Computed values

r2SCAN+SOC predicts that Ge₄Pt₂Ta₃Zr [#8] (remark: doubtful: it includes the strain energy of another functional's geometry) has a mixing energy relative to Zr₂PtGe₂ and Ta₂PtGe₂ in the C2/m structure of 18.02 meV atom⁻¹.

PBEsol gives Ge₂PtTaZr [#8] (remark: doubtful: the cell and its end members may not have kept one structure) a mixing energy relative to Zr₂PtGe₂ and Ta₂PtGe₂ in the C2/m structure of 17.25 meV atom⁻¹.